Simulation summary

HSE06 hybrid DFT predicts that CuNiAl12 in No. 148 has a calculated bandgap energy of 0.00 eV.
HSE06 hybrid DFT gives CaCoNiSn2 in I-4m2 a calculated bandgap energy of 0.00 eV.
DFT-LDA gives BeAg2HfS4 in No. 121 (remark: doubtful: it includes the strain energy of another functional's geometry) a heat of formation of -0.80 eV atom⁻¹.
GGA-PBEsol predicts that Ba2Sc2O5 in Pbam has a strong-absorption edge at α = 10 × 10⁴ cm⁻¹ of 4.398 eV, a reflectivity R(λ = 589 nm) of 14.94 %, a real part of the complex refractive index at 589 nm of 2.260, an extinction coefficient κ (λ = 589 nm) of 0.000, a real part of the complex refractive index at 193 nm of 2.275 and an extinction coefficient κ (λ = 193 nm) of 1.228.
r2SCAN meta-GGA predicts that Pb2FeNbO6 in No. 225 (+2.4% strain along the [110] axis, no transverse cell relaxation) (remark: not the ground state) has a max. atomic spin moment ms of 4.139 μB, an E_strain of 5.855 meV/atom and an applied uniaxial stress (σ > 0 for tension) of 6.369 GPa. Experiment gives unstrained PbFe0.5Nb0.5O3 (alloy, rhombohedral perovskite, R3) an ordered moment of 0.8 μB (polycrystal, for Fe, 77 K, neutron diffraction).
HSE06 hybrid DFT gives C2H12B2N2 in No. 14 a calculated bandgap energy of 7.61 eV.
r2SCAN meta-GGA gives Lu6ZnAl5 in No. 65 a ρ_calc of 8.125 g/cm³, an average nearest-neighbor distance of 3.009 Å, an a-axis lattice constant of 4.935 Å, a unit cell dimension b of 14.82 Å, a c-axis lattice parameter of 6.989 Å and a Lu-site bond distance averaged over the first neighbor shell of 3.115 Å.
PET-OMat-S (machine-learned potential) gives NpSb2 in No. 129 (remark: not the ground state) a bulk modulus of 65 GPa.
SOGGA predicts that RhNiPt2Al4 in No. 44 has a calculated bandgap energy of 0.00 eV.
r2SCAN+D3(BJ) gives ZrSn3Se8 in No. 8 (at the lattice parameters of ZrSn3S8) an electronic DOS in a window of about ±0.4 eV centered on the Fermi energy of 0.207 states/eV per atom.
HSE06 hybrid DFT gives Rh3Zn2As in No. 164 a calculated bandgap energy of 0.00 eV.
GLLB-SC gives Y6WO12 in No. 148 (uniaxial [0001] strain of +2%) a calculated bandgap energy of 5.20 eV.
PET-MAD-S 1.6 (machine-learned potential) predicts that Zr12In2BiPb in No. 202 (remark: without LO-TO splitting) has an ω_max(Γ) of 203 cm-1.
GGA-PBEsol predicts that IrSn2 in I4/mcm has an electronic DOS in a window of about ±0.2 eV centered on the Fermi energy of 0.351 states/eV per atom.
r2SCAN meta-GGA gives Ti2CuAl2 in R3m a calculated bandgap energy of 0.00 eV.
HSE06 hybrid DFT gives BaLuTe2Br in P4/mmm an elastic stiffness coefficient c33 of 92.01 GPa, an elastic stiffness coefficient c44 of 12.10 GPa, a Poisson's ratio νH in the Hill approximation of 0.283, a polycrystalline longitudinal sound velocity of 3.376 km s⁻¹, a polycrystalline transverse sound velocity of 1.859 km s⁻¹ and a Debye characteristic temperature from elastic data of 185.0 K.
r2SCAN meta-GGA gives Pt2AgAuGa4 in No. 6 ((010)-plane biaxial strain: +2%, cell clamped out of plane) an average nearest-neighbor distance of 2.556 Å, a smallest first-neighbour distance of platinum of 2.498 Å and a longest Pt bond length in the first coordination shell of 2.631 Å.
HSE06 hybrid DFT gives Cu2Tl2SiGeSe8 in C2 a calculated bandgap energy of 1.19 eV.
r2SCAN meta-GGA gives Mg2CdS2Te in Cmc21 (+3% biaxial strain in the (001) plane) (remark: doubtful) a hole eff. mass (directional harmonic avg.) of 1.557 m_0.
rSCAN gives InPS3 in Immm a median optical transition energy E_med of 5.197 eV.
HSE06 hybrid DFT gives Ba2CaTcO6 in No. 87 (remark: doubtful: it includes the strain energy of another functional's geometry) a heat of formation of -2.38 eV atom⁻¹.
r2SCAN meta-GGA predicts that FeGa3 in No. 136 (+1.5% strain along the [100] axis, no transverse cell relaxation) has a hole eff. mass (directional harmonic avg.) of 1.380 m_0, an E_strain of 2.203 meV/atom and an applied uniaxial stress (σ > 0 for tension) of 3.217 GPa.
HISS gives Y5Ti3N8 in R-3m (-0.8% uniaxial strain along [1-100]) a calculated bandgap energy of 0.00 eV.
GGA-PBEsol gives Tl2FeF5 in No. 123 a heat of formation of -1.92 eV atom⁻¹.